DFT (r2SCAN) run on amorphous Ga-Zn oxide (Ga:Zn = 1:1), Ga atom (neighbours O at 1.80, 1.91, 1.98, 2.03 and 2.09 Å; nearest metal Ga at 2.99 Å; 2.48 Å from the defect) at interstitial H (charge +1; as a hydroxyl; nearest metals Zn at 2.5 Å, Ga at 2.5 Å, Zn at 2.5 Å, Zn at 2.6 Å and Ga at 2.8 Å) (remark: such values missed their lab check; a learned potential made the glass; includes a lasting rearrangement of the glass) finished: ⁷¹Ga C_Q = -12.5 MHz, electric field gradient asymmetry parameter = 0.84
DFT (r2SCAN) run on amorphous gallium-zinc oxide (5:1 Ga:Zn), Ga atom (bonded to 5 O at 1.84 to 2.06 Å), defect-free, melt-quenched sample 4 (remark: such values missed their lab check; a learned potential made the glass) finished: ⁷¹Ga C_Q = -11.4 MHz, electric field gradient asymmetry parameter = 0.64
HSE06 on r2SCAN geometries run on amorphous InGaZnO_x (In/Ga/Zn molar ratio 2/1/3), Ga atom (bonded to 5 O at 1.88 to 2.11 Å), defect-free, melt-quenched sample 3 (remark: such values missed their lab check; a learned potential made the glass) finished: ⁷¹Ga C_Q = -6.0 MHz
LAK on r2SCAN geometries run on InGaZnO₄ (amorphous, low density, 4.75 g/cm³), Ga atom (bonded to 4 O; 3.83 Å from the defect) at an O vacancy holding one H (charge +1; as H on metal; the missing O was bonded to 2 In and 1 Ga; nearest metals Ga at 1.7 Å, In at 2.2 Å, In at 2.3 Å, Ga at 3.0 Å and Zn at 3.1 Å) (remark: such values missed their lab check; a learned potential made the glass) finished: ⁷¹Ga C_Q = 13.5 MHz
DFT (r2SCAN) run on amorphous indium-gallium oxide (1:2 In:Ga), Ga atom (bonded to 4 O at 1.83 to 1.85 Å), defect-free, melt-quenched sample 7 (remark: such values missed their lab check; a learned potential made the glass; the sign means little, as η is near 1) finished: ⁷¹Ga C_Q = -13.7 MHz, electric field gradient asymmetry parameter = 0.93
DFT (r2SCAN) run on Ga₂O₃ with an amorphous structure, Ga atom (bonded to 4 O; 3.47 Å from the defect) at interstitial H (charge -1; as H on metal; nearest metals Ga at 1.6 Å, Ga at 1.9 Å, Ga at 2.9 Å, Ga at 3.0 Å and Ga at 3.4 Å) (remark: such values missed their lab check; a learned potential made the glass; usually not the lowest form at this charge; includes a lasting rearrangement of the glass) finished: ⁷¹Ga C_Q = 20.1 MHz, electric field gradient asymmetry parameter = 0.70
HSE06 on r2SCAN geometries run on amorphous InGaZnO_x (In/Ga/Zn molar ratio 1/3/2), Ga atom (bonded to 4 O; 3.31 Å from the defect) at an O vacancy holding one H (charge +1; as H on metal; the missing O was bonded to 2 In, 1 Ga and 1 Zn; nearest metals In at 2.0 Å, Zn at 2.1 Å, In at 2.4 Å, Ga at 3.0 Å and Ga at 3.3 Å) (remark: such values missed their lab check; a learned potential made the glass) finished: ⁷¹Ga C_Q = -15.7 MHz
DFT (r2SCAN) run on amorphous indium-gallium oxide (1:5 In:Ga), Ga atom (bonded to 5 O at 1.86 to 2.17 Å), defect-free, melt-quenched sample 4 (remark: such values missed their lab check; a learned potential made the glass) finished: ⁷¹Ga C_Q = 34.3 MHz, electric field gradient asymmetry parameter = 0.77
DFT (r2SCAN) run on amorphous InGaZnO_x (In/Ga/Zn molar ratio 2/3/1), Ga atom (bonded to 4 O at 1.80 to 1.91 Å) (the higher in coupling of 2 such), defect-free, melt-quenched sample 4 (remark: such values missed their lab check; a learned potential made the glass) finished: ⁷¹Ga C_Q = -11.6 MHz, electric field gradient asymmetry parameter = 0.48
DFT (r2SCAN) run on amorphous gallium-zinc oxide (2:1 Ga:Zn), Ga atom (bonded to 5 O at 1.89 to 1.96 Å), defect-free, melt-quenched sample 6 (remark: such values missed their lab check; a learned potential made the glass) finished: ⁷¹Ga C_Q = -8.0 MHz, electric field gradient asymmetry parameter = 0.82
DFT (r2SCAN) run on amorphous InGaZnO_x (In/Ga/Zn molar ratio 1/4/1), Ga atom (bonded to 4 O at 1.83 to 1.95 Å) (the 3rd highest in coupling of 3 such), defect-free, melt-quenched sample 7 (remark: such values missed their lab check; a learned potential made the glass; the sign means little, as η is near 1) finished: ⁷¹Ga C_Q = 16.2 MHz, electric field gradient asymmetry parameter = 0.91
DFT (r2SCAN) run on amorphous InGaZnO_x (In/Ga/Zn molar ratio 3/2/1), Ga atom (bonded to 4 O; to 5 O without the defect; 2.42 Å from the defect) at an O vacancy (charge +2; the missing O was bonded to 1 In, 2 Ga and 1 Zn; nearest metals In at 2.3 Å, Ga at 2.3 Å, Ga at 2.4 Å, Zn at 2.9 Å and Ga at 3.0 Å) (remark: such values missed their lab check; a learned potential made the glass) finished: ⁷¹Ga C_Q = 32.9 MHz, electric field gradient asymmetry parameter = 0.24